Calculated properties

Calculations on CrB-type niobium monoboride [Cmcm] with HSE06 yield a DOS within ~0.2 eV of E_F of 0.212 states/eV per atom and a mean Fermi velocity ⟨v_F⟩ of 6.618 10⁵ m/s.
Calculations on orthorhombic BiY3O4Se2 [Amm2] with SG4 yield an orientationally averaged effective hole mass (harmonic average) of 0.606 m0 and a ΔH_mix relative to Bi2O2Se (I4/mmm) and Y2O2Se (I4/mmm) of 8.865 meV per atom.
With optB88-vdW, we obtain for monoclinic Co2PtAl4 intermetallic [C2/m] a DOS within ~0.4 eV of E_F of 0.412 states/eV per atom.
Calculations on a neutral Sn vacancy (site 2 of 2) in a sheet of SnGeSe2 (32-atom cell) with HSE06 (remark: doubtful: the k-mesh, or the interpolation on it, may be too coarse) yield a theoretical widest DOS gap near the Fermi level E_F of 0.966 eV.
With HSE06, we obtain for neutral Al on the Sb site (Al_{Sb}) in orthorhombic AlIn3As3Sb [Pmm2] (32-atom cell) (remark: doubtful: the moment doesn't fit the electron count, so bands are partly filled on this k-mesh) a theoretical energy gap between occupied and unoccupied states of 0.000 eV, a net μ_spin per cell of 1 μB and a maximum atom-resolved spin moment of 0.169 μB.
Calculations on a 2D sheet of GaAlIn2S3Se with PBEsol (remark: doubtful) yield a conduction band minimum below the vacuum level of 4.2 eV.
With SCAN, we obtain for neutral interstitial H (H_{i}) in AA-stacked graphite (carbon) (72-atom cell) a net μ_spin per cell of 1 μB and a maximum atom-resolved spin moment of 0.373 μB.
Calculations on neutral Zn on the Mg site (Zn_{Mg}) in rhombohedral MgZnGa4O8 (magnesium zinc gallium oxide) [R3m] (56-atom cell, from the pure elements) with PET-OMat-S (machine-learned potential) yield a formation energy of 2.9 eV.
Calculations on a (110)-oriented surface of tetragonal Pd4Au5 intermetallic [I4/mmm] (12.0 Å film) with EAM (force field) yield a surface energy of 1.2 J/m2.
Calculations on a neutral In monovacancy (V_{In}) (12-fold site) in trigonal Y3AgIn5 intermetallic [P31m] (27-atom cell) with vdW-DF yield a DOS within ~0.4 eV of E_F of 0.467 states/eV per atom.
With LDA, we obtain for trigonal copper gallium telluride [P3m1] a DOS within ~0.2 eV of E_F of 0.261 states/eV per atom and a mean Fermi velocity ⟨v_F⟩ of 3.278 10⁵ m/s.
With HSEsol, we obtain for the (100) surface of Sr2IrO3 [Immm] (7.3 Å film) a DOS within ~0.2 eV of E_F of 0.251 states/eV per atom.